Simulation summary

According to HSE06-D3(BJ)//r2SCAN+rVV10, the reaction O-[C3H9Si]* + ZrCl4 → O-ZrCl3* + [C3H9Si]Cl at a full inhibitor layer of (dimethylamino)trimethylsilane (bound by SiMe3(NMe2) + H* → SiC3H9* + C2H7N; 2.5 per nm²) on amorphous HfO2 with 6.7 OH per nm² (1.19 nm² cell) (remark: not checked against measurements; one patch of a glass that a learned potential made) has a saddle-point energy relative to the isolated reactants of -0.19 eV, an Ea from the adsorbed state of 1.29 eV, an energy of the adsorbed products relative to the separated reactants of -1.53 eV and an overall energy change of reaction from isolated reactants to isolated products of -1.14 eV.
At the r2SCAN+rVV10 level, the reaction Hf(NMe2)4 → C8H23HfN4* + H* (by C-H scission; Hf(NMe2)4 = tetrakis(dimethylamido)hafnium) at a full inhibitor layer of (diethylamino)trimethylsilane (bound by SiMe3(NEt2) → SiC7H18N* + ½ H2; 1.9 per nm²), less one molecule per cell, on clean (0001) surface of ruthenium (A = 1.57 nm² per cell) (remark: an unconfirmed saddle) shows a Bader charge on the reacting Ru atom in the transition state of 0.04 e, a Bader charge on the reacting C atom in the transition state of 0.22 e and a Bader charge on the reacting H atom in the transition state of -0.04 e.
At the r2SCAN+rVV10 level, the reaction [C4H9S]* + MoCl5 → Cl* + [C4H9S]MoCl4 at a full inhibitor layer of butanethiol (bound by BuSH → C4H9S* + ½ H2; 7.0 per nm²), less one molecule per cell, on bare Rh(111) (0.99 nm² cell) (remark: not checked against measurements; a higher saddle may lie on the way; a lower path may exist; from a constrained structure, not a true saddle; r2SCAN+rVV10's magnetism here may be an artefact; the reference layer relaxed to a lower form; the true top may be higher) shows a saddle-point energy relative to the isolated reactants of 2.04 eV.
At the transition-state theory on rev-vdW-DF2//r2SCAN+rVV10 level, the reaction HfCp(NMe2)3 → C11H22HfN3* + H* (by C-H scission; HfCp(NMe2)3 = (cyclopentadienyl)tris(dimethylamido)hafnium) at a full inhibitor layer of butanoic acid (bound by nPrCOOH → C4H7O2* + ½ H2; 6.1 per nm²), less one molecule per cell, on clean (111) surface of copper (1.48 nm² surface unit cell, gas-phase pressure of 10 Pa) (remark: not checked against measurements; a higher saddle may lie on the way; an unconfirmed saddle; the inhibitors move aside, over an unknown barrier; with estimated vibrations) shows an Arrhenius activation energy Ea with the adsorbed state as initial state, T = 250 °C of 2.95 eV, a common logarithm of the forward reaction rate coefficient (per second, from the adsorbed state) at 250 °C of -15.7 and a base-10 logarithm of the reactive sticking coefficient, 250 °C of -30.9.